Simulation summary

| crystal | system | functional | remark | result |
|---|---|---|---|---|
| initially bare tetragonal SrTiO3(001), SrO-ended, after replacing 9.9 O per nm² by S | lateral cell area of 1.21 nm² | r²SCAN+rVV10 | from a provisional projection; the slab may be too thin; this coverage is unstable against its neighbours, or a lower structure was missed | mean S-Ti ICOHP (added S bonded to 4 Sr and 1 Ti) -3.06 eV; mean S-Ti bond order ICOBI (added S bonded to 4 Sr and 1 Ti) 0.72; mean S-Sr ICOHP (added S bonded to 4 Sr and 1 Ti) -1.11 eV; mean S-Sr bond order ICOBI (added S bonded to 4 Sr and 1 Ti) 0.15 |
| initially bare rutile TiO2(110), after replacing 0.9 O per nm² by S | 1.15 nm² cell | r²SCAN+rVV10 | from a provisional projection; sensitive to the slab's thickness | mean S-Ti ICOHP (added S bonded to 2 Ti) -4.31 eV; mean S-Ti bond order ICOBI (added S bonded to 2 Ti) 1.01 |